## SnPbSe2 in P4/mmm, tetragonal
mBJ+SOC results
calculated band-gap energy: 0.00 eV